CHOH adsorbed on the Co/Si termination of CoSi(100) by r²SCAN+rVV10//rev-vdW-DF2 (remark: the same calculation in rev-vdW-DF2 missed its lab check; the slab's lower magnetic state isn't used) -> ΔE_f (vs. CH4(g), H2O(g), H2(g)) 1.45 eV
BCl2 adsorbate on Rh(211) by optB88-vdW//rev-vdW-DF2 (remark: the same calculation in rev-vdW-DF2 missed its lab check; some starts fell apart, so it may be short-lived) -> ΔE_f (vs. HCl(g), BH3(g), H2(g)) -3.44 eV
cyclo[C(CH2CH3)(O)CHCHCHCH] adsorbed on Co(0001) by RPBE//rev-vdW-DF2 (remark: the same calculation in rev-vdW-DF2 missed its lab check) -> ΔE_f (vs. CH4(g), H2O(g), H2(g)) 9.05 eV
tailed-C7 adsorbed on Ir(111), tailed-C7: a ring of six bare carbon atoms with a seventh on it by RPBE//rev-vdW-DF2 (remark: the same calculation in rev-vdW-DF2 missed its lab check) -> formation energy referenced to gas-phase CH4 and H2 15.56 eV
SiHF on Si-terminated NbSi2(10-12) by r²SCAN+rVV10//rev-vdW-DF2 (remark: the same calculation in rev-vdW-DF2 missed its lab check; the surface itself rearranges) -> ΔE_f (vs. HF(g), SiH4(g), H2(g)) -2.01 eV
cyclo[C(CHCH2)CHCHCHCH] adsorbed on Mo(110) by rev-vdW-DF2 (remark: this method missed its lab check) -> formation energy referenced to gas-phase CH4 and H2 4.48 eV
F on O's site in amorphous In-Ga-Zn oxide (In:Ga:Zn = 1:2:1), at an O site originally bonded to Ga at 1.85 Å, Ga at 1.86 Å, In at 2.22 Å, Fermi level at the conduction band minimum, against ½F2 and ½O2 by DD-PBE0 (remark: a learned potential made the glass; not checked against measurements; one site in one model) -> defect formation energy, q = +1 -0.32 eV, defect formation energy, q = -1 -0.06 eV
Ru(OH) adsorbate on Ru(0001) by RPBE//rev-vdW-DF2 (remark: the same calculation in rev-vdW-DF2 missed its lab check) -> formation energy, ΔE_form, using solid Ru, H2O gas and H2 gas as references 0.60 eV
SiH2I* on the Si-terminated RhSi(011) surface (MnP structure type, axes b < a < c) by rev-vdW-DF2 (remark: this method missed its lab check) -> ΔE_f (vs. SiH4(g), HI(g), H2(g)) -2.32 eV
nitrogen incorporated in place of oxygen in the amorphous InGaZnO4 network, averaged over 4 sites with the defect anion coordinated by 3 In and 1 Zn, E_F at the CBM, referenced to ½N2 and ½O2 by DFT-HSE06 (remark: a learned potential made the glass; not checked against measurements, and a related check on crystals missed) -> defect formation energy, q = -1 3.77 eV
self-trapped holes (a peroxide at charge +2) in amorphous In-Ga-Zn oxide (In:Ga:Zn = 4:1:1), on atoms within a few Å of an O site at the top of the valence band, originally bonded to Zn at 1.98 Å, In at 2.05 Å, In at 2.13 Å, Fermi level at the conduction band minimum, against the perfect film by DD-PBE0 (remark: a learned potential made the glass; not checked against measurements, and a related check on crystals missed; one site in one model) -> defect formation energy, q = +2 3.10 eV
CH3C adsorption on Ni-terminated δ-Ni2Si(100), axes ordered b < a < c by r²SCAN+rVV10//rev-vdW-DF2 (remark: the same calculation in rev-vdW-DF2 missed its lab check) -> formation energy referenced to gas-phase CH4 and H2 2.04 eV
interstitial O in non-crystalline In-Zn oxide of metal ratio In:Zn = 1:1, site with a peroxide configuration at q = 0, O–Zn and O–In bonds of 1.96 and 2.13 Å on one O and 1.92 and 2.35 Å on the other, respectively, E_F at the CBM, referenced to ½O2 by DD-PBE0 (remark: a learned potential made the glass; not checked against measurements, and a related check on crystals missed; one site in one model) -> defect formation energy, q = 0 0.87 eV, defect formation energy, q = -2 -1.12 eV
Ni(cyclo[CCHCHCHCH]) adsorbed on Al/Ni-terminated NiAl(110) precovered with 1.8 Ni(Cp) per nm², 1.64 nm² cell by RPBE//rev-vdW-DF2 (remark: the same calculation in rev-vdW-DF2 missed its lab check on clean surfaces) -> formation energy, ΔE_form, using solid Ni, CH4 gas and H2 gas as references 7.89 eV
TiF on the Si/Ti-terminated C54 TiSi2(131) surface (a < b < c setting) by rev-vdW-DF2 (remark: this method missed its lab check) -> formation energy, ΔE_form, using solid Ti, HF gas and H2 gas as references -2.23 eV
SiHCH3 adsorbed on Si-terminated TiSi(210) (axes b < c < a) by RPBE//rev-vdW-DF2 (remark: the same calculation in rev-vdW-DF2 missed its lab check) -> ΔE_f (vs. CH4(g), SiH4(g), H2(g)) 0.16 eV
Zr vacancy in amorphous ZrB2, avg. over sites by DFT-r2SCAN (remark: not checked against measurements; a learned potential made the glass; sites were chosen for an easy hop of the host's atom) -> E_form with bulk Zr as the reference 4.20 eV
SiCH3 adsorbed on Si-terminated ZrSi2(021) (axes c < a < b) by optB88-vdW//rev-vdW-DF2 (remark: the same calculation in rev-vdW-DF2 missed its lab check) -> ΔE_f (vs. CH4(g), SiH4(g), H2(g)) -0.45 eV
atomic hydrogen on the nickel/silicon-terminated (111) face of NiSi precovered with silicon at 10.4 atoms/nm², periodic surface cell of 1.16 square nanometres by RPBE//rev-vdW-DF2 (remark: the same calculation in rev-vdW-DF2 missed its lab check on clean surfaces) -> E_f [reference species: H2(g)] -0.58 eV, change in E_ads with respect to the pristine surface (positive = less strongly bound) -0.05 eV
OH adsorbed on the O-precovered Al-terminated θ-CuAl2(001) surface (13.7 O atoms/nm²), periodic surface cell of 1.46 square nanometres by r²SCAN+rVV10//rev-vdW-DF2 (remark: the same calculation in rev-vdW-DF2 missed its lab check on clean surfaces; the surface itself rearranges; the layer rearranges into a lower form than its reference; the layer has a lower arrangement that the search missed; may include a further rebuilding of the surface) -> formation energy referenced to gas-phase H2O and H2 -2.29 eV, change in E_ads with respect to the pristine surface (positive = less strongly bound) -0.55 eV
c-C(CF3)CHC(CF3)OSiHO/Cu(111) by optB88-vdW//rev-vdW-DF2 (remark: the same calculation in rev-vdW-DF2 missed its lab check) -> E_f vs. HF(g), CH4(g), H2O(g), SiH4(g) and H2(g) 7.53 eV
Cl_O defect in a-In-Ga-Zn-O with a cation ratio of In:Ga:Zn = 5:1:3, originally fourfold-coordinated O site, 1.99 Å to Zn, 2.08 Å to In, 2.12 Å to Zn, 2.19 Å to In, Fermi level at the bottom of the conduction band, ½Cl2 and ½O2 as references by DFT-HSE06 (remark: a learned potential made the glass; not checked against measurements; one site in one model; may include the glass's own relaxation; includes a lasting rearrangement of the glass) -> defect formation energy, q = -1 3.60 eV
Al(C2H5)Br adsorbed on the Al/Sc termination of Al3Sc(111) by RPBE//rev-vdW-DF2 (remark: the same calculation in rev-vdW-DF2 missed its lab check) -> formation energy w.r.t. Al(s) + HBr(g) + CH4(g) + H2(g) -0.20 eV
TiF2 adsorbed on the Si/Ti termination of Ti5Si3(0001) by rev-vdW-DF2 (remark: this method missed its lab check; the program warned about an electronic state) -> formation energy, ΔE_form, using solid Ti, HF gas and H2 gas as references -4.60 eV